Simulation summary

InNbTe4 (Imma, no. 74); PBEsol; volume per atom: 30.1 Å³/atom
In4As3Sb (Cm, no. 8); PET-OMAD-S+D3(BJ) (machine-learned potential); volume per atom: 28.8 Å³/atom